Simulation summary

[rev-vdW-DF2] VSn2Se6 (C2/m): DOS within ~0.2 eV of EF = 0.543 states/eV per atom, near-EF spin polarization = 47.67 %, maximum local spin moment = 0.867 μ_B
[DFT-PBEsol] rhombohedral LuAsO₃ (R3m): calculated VBM–CBM gap = 4.11 eV
[r²SCAN+D3(BJ)] monoclinic C₈H₁₀N₂ (P2₁/c), under 6 GPa: me* = 1.31 m0
[SevenNet-0 (machine-learned potential)] orthorhombic PdBaS₂ (Cmcm), (001)-plane biaxial strain: -2%: atomic volume = 25.3 Å^3/atom
[PBEsol+U] orthorhombic vanadium monotelluride (VTe) (Cmcm), (001)-plane biaxial strain: +2%: maximum local spin moment = 2.437 μ_B
[DFT (r2SCAN)] tetragonal ordered Ba₀.₅Ca₀.₅O (P4/mmm): lattice constant a = 3.714 angstrom, lattice parameter c = 5.233 angstrom, density = 4.819 g/cc, mean NN distance = 2.616 angstrom
[DFT (LDA)] rhombohedral Pd₃RuGeSi₃ (R3): DOS within ~0.2 eV of EF = 0.437 states/eV per atom
[EAM (force field)] tetragonal PdTi₅ (P4/mmm), -0.8% axial strain in the [001] direction: E(ε) − E(0) = 0.245 meV/atom, σ (uniaxial, tension positive) = -0.279 GPa
[r²SCAN+D3(BJ)] triclinic C₁₈H₄F₄N₄S₄ (P1̄), under 3 GPa: reciprocal of the direction-averaged inverse hole effective mass = 1.294 m0
[AM05] rhombohedral BiHf₂As (R3̄m): bulk modulus K = 111 GPa
[r²SCAN0] Pb3SeTe2 (Immm): calculated minimum direct band gap = 1.657 eV
[MACE-MPA-0 (machine-learned potential)] rhombohedral CoInS₂ (R3̄m): lowest zone-center optical phonon frequency (negative if imaginary) = 22.82 cm⁻¹
[DFT-PBEsol] CoNi2Ga3 (P4/mmm): calculated VBM–CBM gap = 0.00 eV
[MACE-MPA-0 (machine-learned potential)] tetragonal RuFeCe₂Si₂ (P4̄m2): C44 = 9.26 GPa, Poisson's ratio νH in the Hill approximation = 0.298
[B1WC] tetragonal SrTe₃ (P4̄2₁m): calculated VBM–CBM gap = 1.35 eV
[DFT (r2SCAN)] hexagonal MnTiAs (P6̄2m), uud state (remark: doubtful): energy difference ΔE with respect to the FM-initialised solution = -24.88 meV per Mn atom